{"compound": "AlP (F-43m) with Sn on 1.56% of the Al sites (3.8×10²⁰ cm⁻³)", "system": "periodic array of neutral dopants, at the undoped r2SCAN lattice, no spin-orbit coupling", "method": "TASK on r2SCAN geometries", "remark": "not checked against measurements", "εF − εc for rigid undoped-host bands at matched electron concentration [eV]": 0.245, "DOS(EF) of the pristine host under equivalent rigid-band electron doping [per eV per cm³]": 2.5e+21}
{"compound": "elementary step cyclo[C(CH₂CH₃)CH₂CH₂CH₂CH]* → cyclo[C(CH₂CH₃)CH₂CH₂CHCH]* + H* on the Co/Si-terminated CoSi₂(110) surface", "method": "harmonic transition-state theory on optB88-vdW//rev-vdW-DF2", "remark": "the same calculation in rev-vdW-DF2 missed its lab check on barriers", "log10 of the forward rate coefficient in s⁻¹ at 200 °C": 4.6, "log10 of the forward rate coefficient in s⁻¹ at 300 °C": 6.1, "log10 of the forward rate coefficient in s⁻¹ at 400 °C": 7.2, "log10 of the backward rate constant in site⁻¹ s⁻¹ at 300 °C and unit coverages": 9.0, "log10 of the reaction probability per incident gas molecule at 300 °C": -1.4}
{"compound": "theta-Al2O3", "space_group": "C2/m", "system": "N on O's site next to a vacancy of Al, charge -3, spin 1/2, on the Al site with 4 O at a mean 1.77 Å and the O site with 3 Al at a mean 1.83 Å, about Cs symmetry, nucleus: Al with 4 O at 1.76 to 1.83 Å, 2.47 Å from the atom with the most spin, mean of 2 alike", "method": "r2SCAN on HSE06 geometries", "remark": "the isotropic part lacks core polarization", "²⁷Al Fermi contact coupling A_iso [MHz]": -5.23, "²⁷Al anisotropic hyperfine constant b (A∥ = a + 2b) [MHz]": 0.61}
{"compound": "amorphous gallium-zinc oxide (5:1 Ga:Zn)", "system": "O vacancy with two H 2.3 and 2.4 Å away (charge +1; as H2; the missing O was bonded to 3 Ga; the metals nearest to the vacant site are Ga at 1.7 Å, Ga at 2.6 Å, Ga at 2.8 Å, Ga at 2.9 Å and Ga at 3.4 Å)", "method": "HSE06 on r2SCAN geometries", "remark": "not checked against measurements; a learned potential made the glass; this form is never the stable one in HSE06", "In, Ga and H hyperfine-induced ESR width (SD of the full spectrum about its centre) [mT]": 165.1, "rms EPR linewidth ΔB_rms (whole pattern, In, Ga and H hyperfine structure, top-contributing nucleus left out) [mT]": 3.9, "spin delocalization (participation ratio, fraction of the ~170-atom cell)": 0.017}
{"compound": "RuAl", "space_group": "Pm-3m", "system": "cleavage through a sheet of Al on Ru sites in the (110) plane, 1.99 Al per nm² or 1 per 4 primitive cells of the plane, neutral cell, cut between atomic planes 2.11 Å apart, with Ru and Al outermost on both sides", "method": "RPBE on rescaled r2SCAN geometries", "remark": "not checked against measurements; may be of another magnetic state", "W_sep(with Al) − W_sep(pure) per Al atom for rigid cleavage [eV]": -0.74, "ideal cleavage strength (rigid separation, estimated at the opening where the r2SCAN stress peaks) [GPa]": 28.4, "relative change in maximum cleavage stress with respect to the pristine crystal, estimated at the separation where the r²SCAN traction peaks [%]": -5.5}
{"compound": "CH₃CH₂I* decomposition to CH₂CH₂I* + H* over Ir(111) in the presence of coadsorbed ethylcyclopentadienyl (EtCp) at 1.9 nm⁻²", "system": "A = 1.61 nm²", "method": "harmonic transition-state theory on optB88-vdW//rev-vdW-DF2", "remark": "the same calculation in rev-vdW-DF2 missed its lab check on clean surfaces' barriers; further bonds break past the saddle", "log10 of the forward rate coefficient in s⁻¹ at 200 °C": 9.9, "log10 of the forward rate coefficient in s⁻¹ at 300 °C": 10.4, "log10 of the forward rate coefficient in s⁻¹ at 400 °C": 10.8, "log10 of the backward rate constant in site⁻¹ s⁻¹ at 300 °C and unit coverages": 11.2}
{"compound": "amorphous Ga-Zn oxide (Ga:Zn = 2:1)", "system": "O atom (bonded to 2 Ga and 2 Zn; 3.06 Å from the defect) at interstitial H (charge -1; as a hydroxyl; nearest metals Ga at 2.4 Å, Zn at 2.7 Å, Ga at 2.7 Å, Ga at 3.0 Å and Zn at 3.1 Å)", "method": "LAK on r2SCAN geometries", "remark": "such values missed their lab check; a learned potential made the glass; metals trap two of the electrons", "electric quadrupole coupling constant C_Q of the O-17 nucleus [MHz]": 3.72}
{"compound": "gaseous YH(NHMe)2", "system": "name: hydridobis(methylamido)yttrium", "method": "G0W0@ωB97X-D3(BJ)//ωB97X-D3(BJ)", "remark": "not checked against measurements", "IE of occupied level 7, numbered from the top with degenerate levels merged [eV]": 15.4, "IE of occupied level 8, numbered from the top with degenerate levels merged [eV]": 15.8, "IE of occupied level 9, numbered from the top with degenerate levels merged [eV]": 21.0, "IE of occupied level 10, numbered from the top with degenerate levels merged [eV]": 26.0, "IE of occupied level 11, numbered from the top with degenerate levels merged [eV]": 31.8}
{"compound": "clean (001) surface of germanium with 2×1 periodicity", "system": "reaction PH3(g) → PH2* + H* (dissociative adsorption; PH2 goes to the B atom and H to the Ge atom) at the two atoms of one dimer (bare Ge and bare B), surface supercell of 2.56 nm²", "method": "HSE06-D3(BJ)//r2SCAN+rVV10", "remark": "not checked against measurements", "adsorption energy before reaction (negative if bound) [eV]": -1.57, "E(product) − E(separated reactants) [eV]": -1.66, "reaction energy for the lowest-energy site found, from separated reactants to product [eV]": -1.92}
{"compound": "Ru(0001), with a quarter layer of O in hcp hollows (2×2)", "system": "recoil ejection of Ru from the surface, kick along the outward normal to Ru, 9 Ru-Ru bonds to the surface, 1.23 Å below the highest atom, 1.01 nm² cell at 0 K, one trajectory at 8.108 eV recoil", "method": "r2SCAN molecular dynamics", "normal translational energy En of Ru at time 142.87 fs [eV]": 0.95, "normal translational energy En of Ru at time 181.87 fs [eV]": 0.75}
{"compound": "reaction Al(N(CH3)2)3* → Al(N(CH3)2)2* + N(CH3)2* on Al/Ni-terminated NiAl(110) precovered with 2.4 dmap per nm²", "system": "1.64 nm² cell, dmap: 1-dimethylamino-2-propoxide", "method": "rev-vdW-DF2", "remark": "the layer has a lower arrangement that the search missed; the surface itself rearranges; the layer rearranges into a higher form than its reference, and a lower one may exist", "stretched Al-N bond length in the TS geometry (bond breaking) [Å]": 3.11, "ν_imag of the transition state (magnitude, slab frozen) [cm^-1]": 104, "q_Bader(ads) at the TS [e]": -0.39, "zero-point energy correction to the forward activation energy [eV]": -0.05}
{"compound": "Cu", "space_group": "Fm-3m", "system": "ordered alloy with W on 1 of 16 Cu sites, neutral Cu15W cell of symmetry Im-3m, in tension along [110], other stresses relaxed", "method": "RPBE", "σ_true at 8.1% tensile strain [GPa]": 3.93, "σ_true at 8.8% tensile strain [GPa]": 3.76, "σ_true at 10% tensile strain [GPa]": 3.20}